compound & space group & system & method & theoretical maximum gap around the Fermi energy [eV] & theoretical gap between the highest occupied and lowest unoccupied levels [eV] \\
\hline
GaAlBAs3 & Pm & In substituting for Ga (site 1 of 2), 1 in 4 & SCAN0 & 1.958 & 1.958 \\